DFT results

* clean Cu(111) surface, reaction HfCl4 → HfCl3* + Cl* at a full inhibitor layer of hexanethiol (bound by HexSH → C6H13S* + ½ H2; 6.1 per nm²), 1.48 nm² surface unit cell, gas-phase pressure of 10 Pa: transition-state theory on rev-vdW-DF2//r2SCAN+rVV10 (remark: not checked against measurements; a product has no bond to the surface, and might desorb; an inhibitor lifts off the surface, over an unknown barrier; from a constrained structure, not a true saddle; includes a rearrangement of the surface; the inhibitors move aside, over an unknown barrier; the product can fall back, so it assumes a further step that takes 1 s; the top may be a constrained point on the way into the layer; with estimated vibrations) log10 of the net turnover frequency in s⁻¹ at 150 °C, neglecting competing reactions -21.6, log10 of the net turnover frequency in s⁻¹ at 250 °C, neglecting competing reactions -18.4, log10 of the net turnover frequency in s⁻¹ at 350 °C, neglecting competing reactions -17.3
* clean Ru(0001) surface, reaction RuO4 → RuO3* + O* at a full inhibitor layer of thiophene (bound by thiophene → C4H4S*; 2.5 per nm²), less one molecule per cell,, 1.57 nm² surface unit cell, gas-phase pressure of 10 Pa: transition-state theory on rev-vdW-DF2//r2SCAN+rVV10 (remark: not checked against measurements; an unconfirmed saddle; other bonds change too; with estimated vibrations) log10 of the net turnover frequency in s⁻¹ at 150 °C, neglecting competing reactions 4.3, log10 of the net turnover frequency in s⁻¹ at 250 °C, neglecting competing reactions 4.3, log10 of the net turnover frequency in s⁻¹ at 350 °C, neglecting competing reactions 4.2